Simulation summary

Q: What does HSE06 give for a vacant oxygen site in hafnium dioxide (Pca2_1, #29) (charge +1, spin 1/2, on the O site with 3 Hf at a mean 2.10 Å, about C1 symmetry, nucleus: Hf with 7 O at 2.04 to 2.26 Å, 6.47 Å from the atom with the most spin) (remark: hardly checked against measurements for such a metal; the electron may be partly the host's own; the orbital term is left out, and may be large; the isotropic part lacks core polarization)?
A: The principal ¹⁷⁷Hf hyperfine value (smallest in size) is 14.6 MHz, the principal ¹⁷⁷Hf hyperfine value (middle in size) is 15.0 MHz and the principal ¹⁷⁷Hf hyperfine value (largest in size) is 16.3 MHz.